First-principles data

Compound, Space group, Method, Remark, Result
monoclinic SrCaCd2P3, Cm, PET-OMAD-S (machine-learned potential), -, VRH shear modulus G 34.59 GPa; VRH Young's modulus 85.95 GPa; maximum zone-centre phonon frequency ω_max of the modelled cell 405.6 cm-1; formation energy referenced to the C2/m phases of Sr2Cd2P3 and Ca2Cd2P3 6.712 meV per atom; Poisson's ratio (Voigt–Reuss–Hill average) 0.242; longitudinal wave velocity of the polycrystalline aggregate 4.662 km s⁻¹
Pd11PtAl4, Amm2, EAM (force field), doubtful, VRH shear modulus G 46.29 GPa; VRH Young's modulus 125.7 GPa; maximum zone-centre phonon frequency ω_max of the modelled cell 295.7 cm-1; formation energy referenced to the P4/mbm phases of Pt3Al and Pd3Al 9.508 meV per atom; Poisson's ratio (Voigt–Reuss–Hill average) 0.358; longitudinal wave velocity of the polycrystalline aggregate 4.544 km s⁻¹
tetragonal CoPtNi2, P4/mmm, SevenNet-0 (machine-learned potential), -, VRH shear modulus G 63.87 GPa; VRH Young's modulus 174.0 GPa; C11 261.5 GPa; C12 195.0 GPa; C13 181.3 GPa; C33 253.3 GPa
orthorhombic Fe4PtNi, Pmmm, PET-OMat-S (machine-learned potential), doubtful: it relaxed to a cell whose proportions differ from the given one's by over 8%, VRH shear modulus G 40.44 GPa; VRH Young's modulus 112.1 GPa; Poisson's ratio (Voigt–Reuss–Hill average) 0.386; longitudinal wave velocity of the polycrystalline aggregate 4.534 km s⁻¹; aggregate shear-wave velocity V_S 1.954 km s⁻¹; θ_D from the mean sound velocity 283.4 K
tetragonal Ir4Rh4Zn4Al3In, P-42m, PBEsol, -, VRH shear modulus G 105.4 GPa; VRH Young's modulus 272.3 GPa; maximum zone-centre phonon frequency ω_max of the modelled cell 352.4 cm-1; formation energy referenced to the P-43m phases of IrRhZnAl and IrRhZnIn 16.39 meV per atom; Poisson's ratio (Voigt–Reuss–Hill average) 0.292; longitudinal wave velocity of the polycrystalline aggregate 5.368 km s⁻¹
orthorhombic AgInTeSe, I212121, PET-MAD-S 1.6+D3(BJ) (machine-learned potential), -, VRH shear modulus G 12.61 GPa; VRH Young's modulus 34.64 GPa; formation energy referenced to the I-42d phases of AgInTe2 and AgInSe2 7.937 meV per atom; Poisson's ratio (Voigt–Reuss–Hill average) 0.373; longitudinal wave velocity of the polycrystalline aggregate 3.256 km s⁻¹; aggregate shear-wave velocity V_S 1.464 km s⁻¹
trigonal La2SnI2, P-3m1, rVV10, -, VRH shear modulus G 11.65 GPa; VRH Young's modulus 30.17 GPa; C11 47.88 GPa; C12 18.38 GPa; C13 15.72 GPa
LaPd2Ga, P63/mmc, PET-MAD-S 1.6 (machine-learned potential), -, VRH shear modulus G 29.18 GPa; VRH Young's modulus 79.27 GPa; C11 152.7 GPa; C12 85.98 GPa; C13 65.18 GPa; C33 115.5 GPa
monoclinic RhSbSe4, C2/m, PET-MAD-S 1.6+D3(BJ) (machine-learned potential), -, VRH shear modulus G 22.51 GPa; VRH Young's modulus 57.38 GPa; Poisson's ratio (Voigt–Reuss–Hill average) 0.275
Zr4Ir4FeCoNi2Al4, I-42m, PET-OMat-S (machine-learned potential), -, VRH shear modulus G 49.66 GPa; VRH Young's modulus 136.3 GPa; maximum zone-centre phonon frequency ω_max of the modelled cell 320.7 cm-1; formation energy referenced to the P-4m2 phases of Zr2Ir2CoNiAl2 and Zr2Ir2FeNiAl2 0.898 meV per atom; Poisson's ratio (Voigt–Reuss–Hill average) 0.373; longitudinal wave velocity of the polycrystalline aggregate 4.938 km s⁻¹
Bi2Te2Se, Cm, GFN1-xTB (tight binding), -, VRH shear modulus G 18.20 GPa; VRH Young's modulus 48.92 GPa; formation energy referenced to the R3m phases of Bi2Te3 and Bi2Se3 3.715 meV per atom; Poisson's ratio (Voigt–Reuss–Hill average) 0.344
trigonal YHBrI, P-3m1, rVV10, -, VRH shear modulus G 17.08 GPa; VRH Young's modulus 43.09 GPa; C11 88.60 GPa; C12 23.97 GPa; C13 9.89 GPa
monoclinic Cs3NaAu2As2, Pm, SevenNet-l3i5 (machine-learned potential), -, VRH shear modulus G 4.21 GPa; VRH Young's modulus 11.40 GPa; maximum zone-centre phonon frequency ω_max of the modelled cell 219.2 cm-1; Poisson's ratio (Voigt–Reuss–Hill average) 0.355; longitudinal wave velocity of the polycrystalline aggregate 1.875 km s⁻¹; aggregate shear-wave velocity V_S 0.889 km s⁻¹
tetragonal PdCu4, I4/m, EAM (force field), -, VRH shear modulus G 30.61 GPa; VRH Young's modulus 84.82 GPa; C11 156.8 GPa; C12 98.90 GPa; C13 115.6 GPa; C33 138.2 GPa
ZrSe2Br2, P-1, PET-MAD-S 1.6+D3(BJ) (machine-learned potential), -, VRH shear modulus G 13.93 GPa; VRH Young's modulus 34.56 GPa; Poisson's ratio (Voigt–Reuss–Hill average) 0.241
hexagonal TaMoN2, P-6m2, PET-OMAD-S (machine-learned potential), -, VRH shear modulus G 203.6 GPa; VRH Young's modulus 507.9 GPa; C11 525.0 GPa; C12 212.9 GPa; C13 212.2 GPa; C33 716.4 GPa